DFT results

When the Al_Ru-O_i pair in hexagonal Ru (ruthenium metal) (space group P63/mmc, #194) (separated by 2.90 Å, 3 host atoms adjacent to both, 4 Ru around O, 96-site supercell) is calculated with DFT (r2SCAN), the shortest O-Ru interatomic distance is 1.86 Å.